Calculated properties

Task: estimate the r2SCAN result for ilmenite-type LiNbO3 (R-3).
Answer: theoretical density 4.41 g/cm3, ΔE vs. competing phases 31 meV atom⁻¹ and cohesive energy per atom 6.07 eV per atom
Measurements on LiNbO3 (point group 3m, R3c) find a density of 4.7 g/cm³ (single crystal).

Task: estimate the r2SCAN result for InCuEr (P-62m).
Answer: theoretical density 9.42 g/cm3, ΔE vs. competing phases -40 meV atom⁻¹ and electronic DOS g(E_F) 0.35 per eV per atom

Q: What does r²SCAN+U give for V3O7 (C2/c)?
A: The theoretical density is 3.59 g/cm3 and the ΔE vs. competing phases is -1 meV atom⁻¹.
Measurements on it find a density of 3.46 g/cm³ (single crystal, macroscopic density).

Q: What does r²SCAN+rVV10 give for alpha-BeH2 (Ibam) (no spin)?
A: The theoretical density is 0.79 g/cm3 and the cohesive energy per atom is 2.95 eV per atom.
As measured, BeH2 (amorphous) has a density of 0.65 g/cm³ (298 K).

Q: What does r²SCAN+U give for Fe2LiNaSi4O12 (C2)?
A: The theoretical density is 3.48 g/cm3 and the ΔE vs. competing phases is 4 meV atom⁻¹.

Task: estimate the r2SCAN result for AcB6 (Pm-3m).
Answer: theoretical density 6.53 g/cm3, ΔE vs. competing phases -264 meV atom⁻¹, cohesive energy per atom 6.42 eV per atom and electronic DOS g(E_F) 0.10 per eV per atom

Q: What does r2SCAN give for Sc5O6 (C2/m)?
A: The theoretical density is 4.19 g/cm3, the ΔE vs. competing phases is 82 meV atom⁻¹, the cohesive energy per atom is 6.81 eV per atom and the electronic DOS g(E_F) is 0.36 per eV per atom.

Task: estimate the r2SCAN result for OsMoTa2 (F-43m).
Answer: theoretical density 16.62 g/cm3, ΔE vs. competing phases 311 meV atom⁻¹, cohesive energy per atom 7.56 eV per atom and electronic DOS g(E_F) 0.82 per eV per atom

Q: What does r2SCAN give for AlFe5Mn2 (I4/mmm)?
A: The theoretical density is 6.94 g/cm3, the ΔE vs. competing phases is 59 meV atom⁻¹, the cohesive energy per atom is 4.22 eV per atom and the electronic DOS g(E_F) is 0.40 per eV per atom.

Q: What does r2SCAN give for cubic spinel Zn2GeO4 (Fd-3m)?
A: The theoretical density is 6.15 g/cm3, the ΔE vs. competing phases is 44 meV atom⁻¹ and the cohesive energy per atom is 4.31 eV per atom.
In the lab, Zn2GeO4 (R-3) shows a density of 4.823 g/cm³.

Task: estimate the r²SCAN+rVV10 result for PbPo (Fm-3m).
Answer: theoretical density 9.54 g/cm3, ΔE vs. competing phases -143 meV atom⁻¹ and cohesive energy per atom 3.11 eV per atom
Experiment gives it a density of 9.6 g/cm³ (halite).

Task: estimate the r2SCAN result for MgBa2B6O12 (R-3).
Answer: theoretical density 3.84 g/cm3, ΔE vs. competing phases -1 meV atom⁻¹ and cohesive energy per atom 6.53 eV per atom